Within DFT-PBEsol, Au at an interstitial site in hexagonal GeO2 (in the lowest form on its migration path) (remark: a rival form or path lies close; not checked against measurements) is found to have a min eig(Pij), elastic dipole tensor, q = +1, EF − E_VBM = 0 (positive for expansion) of 3.0 eV, a median eigenvalue of Pij for q = +1 and EF = Ev (positive = lattice expansion) of 4.2 eV and an elastic dipole tensor, max. principal value (q = +1, EF at VBM, > 0 for expansion) of 6.4 eV.
A tellurium divacancy in zinc blende ZnTe (in its lowest form at each charge) was studied in DFT-r2SCAN (remark: the pair may not be bound; not checked against measurements), where its min eig(Pij), elastic dipole tensor, q = +4, EF − E_VBM = 0 (positive for expansion) equals 20.9 eV, its median eigenvalue of Pij for q = +4 and EF = Ev (positive = lattice expansion) equals 21.8 eV and its elastic dipole tensor, max. principal value (q = +4, EF at VBM, > 0 for expansion) equals 22.1 eV.
Se on As's site next to a vacancy of Ga in zinc-blende GaAs [F-43m] (in its lowest form at each charge) was studied in DD-r2SCAN, where its min eig(Pij), elastic dipole tensor, q = -2, EF − E_VBM = 0 (positive for expansion) equals -5.8 eV, its median eigenvalue of Pij for q = -2 and EF = Ev (positive = lattice expansion) equals -5.8 eV and its elastic dipole tensor, max. principal value (q = -2, EF at VBM, > 0 for expansion) equals -5.2 eV.
A Zr substitutional on Ta adjacent to a missing Ta atom in θ-TaN [P-6m2] (in the lowest form on its migration path) was studied in DFT-PBEsol (remark: a rival form or path lies close; not checked against measurements), where its lowest principal value of the force dipole tensor (positive when it dilates the crystal) equals -16.7 eV, its P2, elastic dipole tensor eigenvalue with P1 ≤ P2 ≤ P3 (positive for expansion) equals 0.5 eV and its elastic dipole tensor, max. principal value (> 0 for expansion) equals 6.2 eV.
La on Al's site next to Mg on Al's site in alpha-Al2O3 [R-3c] (in its lowest form at each charge) was studied in DFT-r2SCAN (remark: not checked against measurements), where its min eig(Pij), elastic dipole tensor, q = -1, EF − E_VBM = 0 (positive for expansion) equals 17.6 eV, its median eigenvalue of Pij for q = -1 and EF = Ev (positive = lattice expansion) equals 43.9 eV and its elastic dipole tensor, max. principal value (q = -1, EF at VBM, > 0 for expansion) equals 46.1 eV.
Within DD-r2SCAN, a C substitutional on O adjacent to a Ga substitutional on Zr in monoclinic ZrO2 [P21/c] (in its lowest form at each charge) (remark: not checked against measurements) is found to have a min eig(Pij), elastic dipole tensor, q = +1, EF − E_VBM = 0 (positive for expansion) of -7.5 eV, a median eigenvalue of Pij for q = +1 and EF = Ev (positive = lattice expansion) of -1.6 eV and an elastic dipole tensor, max. principal value (q = +1, EF at VBM, > 0 for expansion) of 10.0 eV.
A C-on-Si antisite adjacent to a native C interstitial in 4H-SiC (in its lowest form at each charge) was studied in DFT-r2SCAN (remark: not checked against measurements), where its min eig(Pij), elastic dipole tensor, q = +1, EF − E_VBM = 0 (positive for expansion) equals -9.4 eV, its median eigenvalue of Pij for q = +1 and EF = Ev (positive = lattice expansion) equals -7.7 eV and its elastic dipole tensor, max. principal value (q = +1, EF at VBM, > 0 for expansion) equals 20.7 eV.
A P-on-In antisite adjacent to a Se substitutional on P in cubic InP [F-43m] (in its lowest form at each charge) was studied in DFT-HSE06 (remark: the pair may not be bound), where its min eig(Pij), elastic dipole tensor, q = +2, EF − E_VBM = 0 (positive for expansion) equals -3.7 eV, its median eigenvalue of Pij for q = +2 and EF = Ev (positive = lattice expansion) equals -3.7 eV and its elastic dipole tensor, max. principal value (q = +2, EF at VBM, > 0 for expansion) equals 7.4 eV.
Within DFT-HSE06, a vanadium substitutional on Zn in B4 ZnO (in its lowest form at each charge) (remark: not checked against measurements) is found to have a min eig(Pij), elastic dipole tensor, q = +2, EF − E_VBM = 0 (positive for expansion) of 4.0 eV, a median eigenvalue of Pij for q = +2 and EF = Ev (positive = lattice expansion) of 6.5 eV and an elastic dipole tensor, max. principal value (q = +2, EF at VBM, > 0 for expansion) of 7.3 eV.
Interstitial In in ZrSiO4 [I41/amd] (in the lowest form on its migration path) was studied in DFT-r2SCAN (remark: not checked against measurements), where its min eig(Pij), elastic dipole tensor, q = +1, EF − E_VBM = 0 (positive for expansion) equals 14.1 eV, its median eigenvalue of Pij for q = +1 and EF = Ev (positive = lattice expansion) equals 23.0 eV and its elastic dipole tensor, max. principal value (q = +1, EF at VBM, > 0 for expansion) equals 36.9 eV.
A Te substitutional on O in c-In2O3 (in its lowest form at each charge) was studied in DFT-r2SCAN (remark: not checked against measurements), where its min eig(Pij), elastic dipole tensor, q = +2, EF − E_VBM = 0 (positive for expansion) equals 19.8 eV, its median eigenvalue of Pij for q = +2 and EF = Ev (positive = lattice expansion) equals 23.9 eV and its elastic dipole tensor, max. principal value (q = +2, EF at VBM, > 0 for expansion) equals 32.6 eV.
Within DFT-r2SCAN, a Mg substitutional on Sc adjacent to a missing O atom in cubic Sc2O3 [Ia-3] (in its lowest form at each charge) (remark: the supercell may bias an open shell's anisotropy; not checked against measurements) is found to have a lowest principal elastic dipole moment at charge 0 (positive sign: defect expands the lattice) of -3.0 eV, a second-largest principal component of the elastic dipole tensor for charge state 0 (positive if the defect expands the lattice) of -1.8 eV and a largest principal value of the elastic dipole tensor in charge state 0 (positive for lattice expansion) of -0.2 eV.
Bi on Ge's site next to a vacancy of Ge in diamond-cubic Ge [Fd-3m] (in its lowest form at each charge) was studied in DFT-r2SCAN, where its lowest principal elastic dipole moment at charge 0 (positive sign: defect expands the lattice) equals -5.4 eV, its second-largest principal component of the elastic dipole tensor for charge state 0 (positive if the defect expands the lattice) equals -0.1 eV and its largest principal value of the elastic dipole tensor in charge state 0 (positive for lattice expansion) equals 0.1 eV.
A Si-on-Hf antisite adjacent to a Si-on-Hf antisite in zircon-type HfSiO4 (in its lowest form at each charge) was studied in DD-r2SCAN (remark: the supercell may bias an open shell's anisotropy; not checked against measurements), where its min eig(Pij), elastic dipole tensor, q = +1, EF − E_VBM = 0 (positive for expansion) equals 7.3 eV, its median eigenvalue of Pij for q = +1 and EF = Ev (positive = lattice expansion) equals 13.7 eV and its elastic dipole tensor, max. principal value (q = +1, EF at VBM, > 0 for expansion) equals 25.2 eV.
A S-vacancy complex in C [Fd-3m] (in its lowest form at each charge) was studied in DFT-HSE06, where its lowest principal elastic dipole moment at charge 0 (positive sign: defect expands the lattice) equals -29.8 eV, its second-largest principal component of the elastic dipole tensor for charge state 0 (positive if the defect expands the lattice) equals 19.1 eV and its largest principal value of the elastic dipole tensor in charge state 0 (positive for lattice expansion) equals 19.1 eV.
Within DD-r2SCAN, an Al substitutional on Hf adjacent to a S substitutional on O in monoclinic HfO2 (in its lowest form at each charge) (remark: not checked against measurements) is found to have a min eig(Pij), elastic dipole tensor, q = +3, EF − E_VBM = 0 (positive for expansion) of -7.0 eV, a median eigenvalue of Pij for q = +3 and EF = Ev (positive = lattice expansion) of 9.3 eV and an elastic dipole tensor, max. principal value (q = +3, EF at VBM, > 0 for expansion) of 12.3 eV.
Within DD-r2SCAN, an Al substitutional on Si adjacent to an Al substitutional on Si in sinoite (Si2N2O) (in its lowest form at each charge) (remark: the supercell may bias an open shell's anisotropy; not checked against measurements) is found to have a min eig(Pij), elastic dipole tensor, q = -1, EF − E_VBM = 0 (positive for expansion) of 8.5 eV, a median eigenvalue of Pij for q = -1 and EF = Ev (positive = lattice expansion) of 15.3 eV and an elastic dipole tensor, max. principal value (q = -1, EF at VBM, > 0 for expansion) of 18.6 eV.
Within DFT-HSE06, Ir on Sn's site in rutile SnO2 [P42/mnm] (in its lowest form at each charge) (remark: the supercell may bias an open shell's anisotropy; not checked against measurements) is found to have a lowest principal elastic dipole moment at charge 0 (positive sign: defect expands the lattice) of -6.3 eV, a second-largest principal component of the elastic dipole tensor for charge state 0 (positive if the defect expands the lattice) of -4.9 eV and a largest principal value of the elastic dipole tensor in charge state 0 (positive for lattice expansion) of -3.6 eV.
A Si substitutional on In adjacent to a Zn substitutional on Ga in CuAu-I ordered GaInAs2 [P-4m2] (an ordered alloy, in its lowest form at each charge) was studied in DD-r2SCAN (remark: not checked against measurements), where its lowest principal elastic dipole moment at charge 0 (positive sign: defect expands the lattice) equals -7.7 eV, its second-largest principal component of the elastic dipole tensor for charge state 0 (positive if the defect expands the lattice) equals -6.1 eV and its largest principal value of the elastic dipole tensor in charge state 0 (positive for lattice expansion) equals -5.7 eV.
Within RPBE, an In-vacancy complex in fcc Ni (in the lowest form on its migration path) (remark: this method missed its lab check) is found to have a lowest principal value of the force dipole tensor (positive when it dilates the crystal) of 2.8 eV, a P2, elastic dipole tensor eigenvalue with P1 ≤ P2 ≤ P3 (positive for expansion) of 6.6 eV and an elastic dipole tensor, max. principal value (> 0 for expansion) of 7.7 eV.
Within DFT-r2SCAN, a Hf substitutional on La adjacent to a N substitutional on O in hexagonal La2O3 [P-3m1] (in its lowest form at each charge) (remark: the supercell may bias an open shell's anisotropy; not checked against measurements) is found to have a min eig(Pij), elastic dipole tensor, q = +3, EF − E_VBM = 0 (positive for expansion) of -1.2 eV, a median eigenvalue of Pij for q = +3 and EF = Ev (positive = lattice expansion) of 0.4 eV and an elastic dipole tensor, max. principal value (q = +3, EF at VBM, > 0 for expansion) of 4.9 eV.
Within DFT-r2SCAN, an Ag substitutional on Zr adjacent to a missing Zr atom in rock salt ZrN [Fm-3m] (in the lowest form on its migration path) (remark: a rival form or path lies close; not checked against measurements) is found to have a lowest principal value of the force dipole tensor (positive when it dilates the crystal) of -5.9 eV, a P2, elastic dipole tensor eigenvalue with P1 ≤ P2 ≤ P3 (positive for expansion) of 0.4 eV and an elastic dipole tensor, max. principal value (> 0 for expansion) of 0.4 eV.
A N substitutional on O adjacent to a Zr substitutional on Si in low quartz (SiO2) (in its lowest form at each charge) was studied in DFT-HSE06 (remark: the supercell may bias an open shell's anisotropy; depends on the cell's size; not checked against measurements), where its min eig(Pij), elastic dipole tensor, q = +2, EF − E_VBM = 0 (positive for expansion) equals -21.8 eV, its median eigenvalue of Pij for q = +2 and EF = Ev (positive = lattice expansion) equals 3.1 eV and its elastic dipole tensor, max. principal value (q = +2, EF at VBM, > 0 for expansion) equals 15.2 eV.
F at an interstitial site in rock salt TaC [Fm-3m] (in the lowest form on its migration path) was studied in DFT-PBEsol (remark: not checked against measurements), where its lowest principal value of the force dipole tensor (positive when it dilates the crystal) equals 15.1 eV, its P2, elastic dipole tensor eigenvalue with P1 ≤ P2 ≤ P3 (positive for expansion) equals 28.2 eV and its elastic dipole tensor, max. principal value (> 0 for expansion) equals 36.3 eV.
Within DFT-HSE06, Au at a substitutional site adjacent to Bi at a substitutional site in diamond cubic Si (in its lowest form at each charge) (remark: the spin is unsure) is found to have a lowest principal elastic dipole moment at charge 0 (positive sign: defect expands the lattice) of 1.3 eV, a second-largest principal component of the elastic dipole tensor for charge state 0 (positive if the defect expands the lattice) of 14.7 eV and a largest principal value of the elastic dipole tensor in charge state 0 (positive for lattice expansion) of 17.0 eV.
Within DFT-HSE06, a Cd substitutional on Ga adjacent to a native Ga interstitial in wurtzite GaN (in its lowest form at each charge) (remark: not checked against measurements) is found to have a lowest principal elastic dipole moment at charge 0 (positive sign: defect expands the lattice) of 21.6 eV, a second-largest principal component of the elastic dipole tensor for charge state 0 (positive if the defect expands the lattice) of 27.2 eV and a largest principal value of the elastic dipole tensor in charge state 0 (positive for lattice expansion) of 46.6 eV.
Within DFT-HSE06, a vanadium substitutional on Al in cubic AlAs (in its lowest form at each charge) (remark: not checked against measurements) is found to have a min eig(Pij), elastic dipole tensor, q = -1, EF − E_VBM = 0 (positive for expansion) of 1.9 eV, a median eigenvalue of Pij for q = -1 and EF = Ev (positive = lattice expansion) of 1.9 eV and an elastic dipole tensor, max. principal value (q = -1, EF at VBM, > 0 for expansion) of 4.9 eV.
A Ca substitutional on Al adjacent to a Hf substitutional on Al in wurtzite AlN (in its lowest form at each charge) was studied in DFT-r2SCAN (remark: not checked against measurements), where its min eig(Pij), elastic dipole tensor, q = +1, EF − E_VBM = 0 (positive for expansion) equals 24.0 eV, its median eigenvalue of Pij for q = +1 and EF = Ev (positive = lattice expansion) equals 24.6 eV and its elastic dipole tensor, max. principal value (q = +1, EF at VBM, > 0 for expansion) equals 28.3 eV.
Within DFT-HSE06, Al at an interstitial site in c-BN (in the lowest form on its migration path) (remark: not checked against measurements) is found to have a min eig(Pij), elastic dipole tensor, q = +3, EF − E_VBM = 0 (positive for expansion) of 36.7 eV, a median eigenvalue of Pij for q = +3 and EF = Ev (positive = lattice expansion) of 41.8 eV and an elastic dipole tensor, max. principal value (q = +3, EF at VBM, > 0 for expansion) of 41.8 eV.
Within DD-r2SCAN, C on O's site next to Ge on Ga's site in beta-Ga2O3 [C2/m] (in its lowest form at each charge) (remark: the supercell may bias an open shell's anisotropy; not checked against measurements) is found to have a lowest principal elastic dipole moment at charge 0 (positive sign: defect expands the lattice) of 0.2 eV, a second-largest principal component of the elastic dipole tensor for charge state 0 (positive if the defect expands the lattice) of 4.6 eV and a largest principal value of the elastic dipole tensor in charge state 0 (positive for lattice expansion) of 8.0 eV.
He at an interstitial site in wurtzite BeO (in the lowest form on its migration path) was studied in DFT-PBEsol (remark: not checked against measurements), where its lowest principal elastic dipole moment at charge 0 (positive sign: defect expands the lattice) equals 5.4 eV, its second-largest principal component of the elastic dipole tensor for charge state 0 (positive if the defect expands the lattice) equals 6.0 eV and its largest principal value of the elastic dipole tensor in charge state 0 (positive for lattice expansion) equals 6.0 eV.
A Ge substitutional on Y adjacent to a Ge substitutional on Y in C-type Y2O3 (in its lowest form at each charge) was studied in DD-r2SCAN (remark: not checked against measurements), where its min eig(Pij), elastic dipole tensor, q = -2, EF − E_VBM = 0 (positive for expansion) equals 2.6 eV, its median eigenvalue of Pij for q = -2 and EF = Ev (positive = lattice expansion) equals 7.9 eV and its elastic dipole tensor, max. principal value (q = -2, EF at VBM, > 0 for expansion) equals 14.6 eV.